{"formula": "Hf2 Mg2 Zr1", "sg": "#139", "xc": "r2SCAN", "cell length a [Å]": 3.166, "unit-cell parameter c [Å]": 22.27}